First-principles data

With r2SCAN, we obtain for Zn2Mg2SeTe3 (R3m, no. 160) a hole mass (harmonic mean over directions) of 0.320 m_e. With rVV10, we obtain for ScMnAsO (P4/nmm) (+1% biaxial strain in the (001) plane) a density of states within about 0.2 eV of the Fermi level of 0.408 states/eV per atom, a spin polarisation near the Fermi level of -45.61 %, a largest spin moment on one atom of 1.766 μB, an energy relative to the unstrained cell of 1.685 meV/atom and a mean in-plane stress, positive in tension of 1.784 GPa. Calculations on Pb2Zn3S3Te2 (R3m, no. 160) with HSE06 yield a formation energy of -0.53 eV/atom. Calculations on SrGaTaO5 (C2/c) with r2SCAN yield a volume of 13.6 Å³/atom. With HSE06, we obtain for Pd5Ag3 (Cmmm, no. 65) (under uniaxial strain of +1.6% in the [010] direction) (remark: without LO-TO splitting) a highest zone-center phonon of 199 cm-1. Calculations on Pb2SnS3 (Immm, no. 71) (ε_biax = +1.5% in the (010) plane, all other strains zero) with AM05 yield an energy relative to the unstrained cell of 5.260 meV/atom and a mean in-plane stress, positive in tension of 2.101 GPa. With HSE06, we obtain for Sb2SO6 (C2/c, no. 15) a theoretical band gap of 4.38 eV. Calculations on Zn4Cu2Ga (I4/mmm, no. 139) with r²SCAN-L (remark: doubtful: it includes the strain energy of another functional's geometry) yield a formation energy of 0.05 eV/atom.